PBEsol ΔSCF on r²SCAN+rVV10 geometries run on Cu(100) (clean surface), surface Cu atom (bonded to 8 Cu, and to B and Cl of the adsorbate; 0.1 Å above the adsorbate-free surface's top heavy atom; one of 2 alike) beside intact adsorbed BCl3, θ = 0.99 nm⁻² (remark: its lab check passed, but had no case like this) finished: Cu 2p3/2 BE (vs. EF, one-point calibration to experiment) = 932.79 eV, ΔBE(Cu 2p3/2) vs. the substrate peak = -0.02 eV